{"formula": "TiN(111) capped by a complete NH layer occupying the next N layer's sites", "case": "reaction N-H* + TiF4 → N-TiF3* + HF (first ligand exchange), surface cell area 0.93 nm²", "xc": "r2SCAN+rVV10", "remark": "the saddle covers only a later part of the step", "H-F distance at the transition state (a bond that the reaction forms) [Å]": 0.97, "Ti-N distance at the transition state (a bond that the reaction forms) [Å]": 1.83, "N-H distance at the transition state (a bond that the reaction breaks) [Å]": 1.67, "Ti-F distance at the transition state (a bond that the reaction breaks) [Å]": 2.68, "lower bound on the transition state's imaginary frequency [cm-1]": 93}
{"formula": "Al₈SbAs₇", "sg": "F4̄3m, No. 216", "case": "carbon substituting for aluminum, ordered alloy, 16e, local environment 3As+1Sb, average bond 2.49 Å", "xc": "r2SCAN with HSE06 band edges", "remark": "a charge may not be stable; this method missed its lab check", "lowest stable charge [e]": -1}
{"formula": "hafnium(IV) silicate", "sg": "I4₁/amd, No. 141", "case": "nitrogen substituting for oxygen adjacent to aluminum substituting for silicon, charge state +3, C1 symmetry", "xc": "HSE06 at r2SCAN's lattice", "bond length N-O (at the defect) [Å]": 1.150}
{"formula": "amorphous InGaZnO_x (In/Ga/Zn molar ratio 1/3/6)", "case": "Zn atom (bonded to 5 O; 3.64 Å from the defect) at an O vacancy holding one H (charge -1; as H on metal; the missing O was bonded to 4 Zn; nearest metals Zn at 1.6 Å, Zn at 1.8 Å, Zn at 1.8 Å, Zn at 2.3 Å and Zn at 3.1 Å)", "xc": "r2SCAN", "remark": "not checked against measurements; a learned potential made the glass; metals trap two of the electrons, and in HSE06 such forms are almost never as stable as charge +1; without the cell's charged background, about 0.2 eV higher per unit of positive charge; with the core hole its sign may differ", "initial-state Zn 1s binding-energy shift (relative to its element's mean in the defect-free film) [eV]": 0.12, "initial-state Zn 1s binding-energy shift (relative to the same atom without the defect) [eV]": -0.07}
{"formula": "clean GaSb(110) surface", "case": "reaction H2S(g) → SH* + H* (dissociative adsorption; SH goes to the Ga atom and H to the Sb atom) at two bonded surface atoms (bare Ga and bare Sb), surface cell area 1.58 nm²", "xc": "rev-vdW-DF2//r2SCAN+rVV10", "remark": "r2SCAN+rVV10 missed its lab check on barriers", "activation barrier (from the adsorbed state) [eV]": 1.04, "transition-state energy (relative to the separated reactants) [eV]": 0.38, "reverse barrier [eV]": 0.99}
{"formula": "tungsten thermal ALD on W(110), precursor WCl₆, second reactant CH₃CH₂I, third reactant H₂", "case": "doses: 10 Pa for 2 s then 100 Pa for 10 s then 100 Pa for 10 s, with 5 s purges", "xc": "a mean-field microkinetic model on optB88-vdW//rev-vdW-DF2 (worse than guessing on published processes)", "remark": "this model missed its lab check; no growth of W, with solid WCl4 favoured; that may be false, as this functional puts deposition too far uphill", "net W growth per cycle (100 °C) [atoms/nm²]": 0.00}
{"formula": "hafnium zirconate", "sg": "Pc, No. 7", "case": "manganese substituting for hafnium, polar orthorhombic phase, Hf and Zr in alternate (001) planes, charge -2, spin 5/2, about C1 symmetry, nucleus: O with 2 Zr at 2.07 to 2.20 Å, 1 Hf at 2.15 Å and 1 Mn at 2.34 Å, 2.34 Å from the atom with the most spin", "xc": "r2SCAN on HSE06 geometries", "remark": "in a test radical the isotropic part was over 25% off the all-electron value", "isotropic ¹⁷O hyperfine coupling a [MHz]": -6.24, "axial ¹⁷O hyperfine coupling b (A∥ = a + 2b) [MHz]": -1.12}
{"formula": "Aurivillius-phase SrBi2Ta2O9", "sg": "Cmc21", "case": "interstitial Li, with the pure elements as reservoirs", "xc": "HSE06", "remark": "a lower state may be missing; not checked against measurements", "formation energy with Fermi level in mid gap [eV]": -2.00, "most stable charge with Fermi level in mid gap [e]": 1, "formation energy with Fermi level at valence band top (charge +1) [eV]": -3.87}
{"formula": "GaAl₃P₄", "sg": "P4̄3m, No. 215", "case": "carbon substituting for aluminum, alloy with ordered site occupancies", "xc": "r2SCAN with HSE06 band edges", "remark": "this method missed its lab check", "highest stable charge [e]": 1, "lowest stable charge [e]": -1}
{"formula": "unmodified NiAl (110) surface", "case": "ordered monolayer of the sulfonic acid C18H38O3S (R-SO3H → RSO3* + ½ H2, R = octadecyl), coverage 4.33 molecules nm⁻², 1 per surface cell", "xc": "rev-vdW-DF2", "number of gauche bonds in the tails [per cell]": 0, "mean number of bonds to the surface [per molecule]": 2, "mean bond length from the molecule's O to the surface's Al [Å]": 1.92}
{"formula": "Rh thermal ALD on Rh(100) with Rh(C₂H₄)₂(acac) as precursor, O₂ as first co-reactant and H₂ as second co-reactant", "case": "doses: 10 Pa for 2 s then 100 Pa for 10 s then 100 Pa for 10 s, with 5 s purges, acac: acetylacetonate", "xc": "a mean-field microkinetic model on r2SCAN+rVV10//rev-vdW-DF2 (worse than guessing on published processes)", "remark": "this model missed its lab check; the model has no sink for the precursor's carbon, so any that stays limits growth; no sign that the precursor is stable; saturation is unsure, as dense layers rebuild the surface", "highest temperature of the ALD window (scanned from 50 to 400 °C) [°C]": 400}
{"formula": "H₂O₂ on clean β-Si₃N₄(0001)", "case": "coverage 0.67 per nm², reacted: split into 2 × OH (on Si), 1 O-O bond opened", "xc": "RPBE-D3//r2SCAN+rVV10", "remark": "not checked against measurements; the surface is metastable, as it has a lower form; other products may be lower", "reactive adsorption energy from the gas (negative if exothermic) [eV]": -5.98}